Computed values

- B7N5P2 in I-4m2, tetragonal: r2SCAN meta-GGA mean electron effective mass 0.89 electron masses
- Rb2KNbO4 in I-42m: r2SCAN meta-GGA elastic constant C13 28.58 GPa, elastic constant C33 51.80 GPa, elastic constant C44 7.04 GPa, Poisson's ratio (Hill average) 0.388, longitudinal speed of sound in a polycrystal 3.632 km/s, transverse speed of sound in a polycrystal 1.556 km/s
- LuZrSbO6 in P312, trigonal: vdW-DF2 formation energy -2.93 eV per atom
- InAl4N2P3 in R3m, rhombohedral, +1% biaxial strain in the (10-10) plane: SevenNet-l3i5 (machine-learned potential) lowest optical phonon at the zone centre (negative if imaginary) 51.39 cm⁻¹
- ZnO2 in Pa-3, cubic, +3% biaxial strain in the (001) plane: PET-OMat-S (machine-learned potential) volume 10.5 Å³ per atom
- YMn2Ga2C in P4/mmm, tetragonal, -2% uniaxial strain along [100]: HSE06 hybrid DFT density of states within about 0.2 eV of the Fermi level 0.298 states/eV per atom, spin polarisation near the Fermi level -1.88 %, largest spin moment on one atom 3.266 μB, energy relative to the unstrained cell 3.488 meV/atom, uniaxial stress, positive in tension -3.901 GPa
- Zr2RuIn in P4/mmm, tetragonal: r2SCAN meta-GGA (remark: without LO-TO splitting) highest zone-center phonon frequency 209 cm⁻¹
- Nb2BSb in P63/mmc: DFT (PBEsol) resistivity from phonons at 300 K (in the basal plane) 33.94 μΩ cm, resistivity from phonons at 300 K (along c) 12.86 μΩ cm, electron-phonon coupling constant λ 0.279, electrons' mean free path at 300 K 9.187 nm
- Zr2PdAu in P4/mmm: GAM calculated band gap 0.00 eV
- PdSnF6 in R-3, rhombohedral, +1.5% biaxial strain in the (0001) plane, other dimensions held: rSCAN calculated band gap 0.00 eV
- BeZnSe2 in Pmn21, orthorhombic: r2SCAN meta-GGA mean lattice thermal conductivity at 300 K 17.23 W/(m K), mean lattice thermal conductivity at 300 K with a single isotope of each element 18.50 W/(m K)
- Cs2TiBr5I in I4mm, -0.5% biaxial strain in the (110) plane: r²SCANh+SOC calculated band gap 1.84 eV